Computed values

compound & system & theory & result \\
\hline
transition state of the gas-phase ligand metathesis of SiBr₄ with AlH(CH₃)₂ yielding SiHBr₃ and Al(CH₃)₂Br & 2-step reaction in the singlet state, step 1 & ωB97X-D3(BJ) & Al–Br separation for the bond created by the reaction 2.62 Å; MBO of the Al–Br bond that forms in the reaction 0.34 \\
gaseous AlBr2I & - & PBE0-D3(BJ) & center-to-ligand Al-Br distance 2.228 Å; center-to-ligand Al-I distance 2.444 Å; q(Al) from IAO population analysis, central atom 0.70 e; Bader charge of the central Al atom 2.26 e \\
reactant complex (RC) for the ligand-exchange reaction MoBr₄ + Al(CH₃)₂Cl → MoBr₃Cl + Al(CH₃)₂Br in the gas phase & triplet multiplicity & ωB97X-D3(BJ) & Al–Br separation for the bond created by the reaction 2.46 Å; MBO of the Al–Br bond that forms in the reaction 0.47 \\